First-principles data

| Crystal | Symmetry | System | Functional | Electron work function [eV] |
|---|---|---|---|---|
| SmCu4Ag | F-43m, cubic | (100) slab, terminated by Ag over 2 Cu | r²SCAN | 4.2 |
| Ca2Ni4ZnP3 | P-4m2 | (001) surface, ending in Ca over P | r²SCAN | 2.6 |
| EuCuP | No. 194 | (10-11) slab, terminated by Cu over P | r²SCAN | 3.7 |
| NiGe | No. 12 | (100) slab, terminated by Ge over Ni | r²SCAN | 4.7 |
| TaPd<sub>2</sub> | No. 71 | (011) slab, terminated by Pd over Ta | r²SCAN | 4.8 |
| SrZr4Se8 | R-3m | (01-12) surface, ending in 2 Se over 2 Zr | r2SCAN+rVV10 | 4.8 |
| Co<sub>3</sub>Ni | No. 221 | (100) slab, terminated by CoNi over 2 Co | r²SCAN | 4.6 |
| Ti<sub>8</sub>C<sub>4</sub>O<sub>3</sub> | No. 12 | (001) slab, terminated by Ti<sub>4</sub>CO<sub>2</sub> over Ti<sub>4</sub>C<sub>3</sub>O | r²SCAN | 2.9 |
| CrV<sub>2</sub>S<sub>4</sub> | No. 12 | (100) slab, terminated by S over V | r²SCAN | 5.1 |
| Sr<sub>5</sub>BiNi<sub>2</sub>O<sub>10</sub> | No. 139 | (103) slab, terminated by Ni over O | r²SCAN | 4.0 |
| Nb<sub>9</sub>Ni<sub>4</sub>Ge | No. 140 | (110) slab, terminated by 2 Nb over Ni<sub>2</sub>Ge<sub>2</sub> | r²SCAN | 3.8 |
| PtGe<sub>2</sub> | No. 58 | (101) slab, terminated by Ge over Pt | r²SCAN | 4.7 |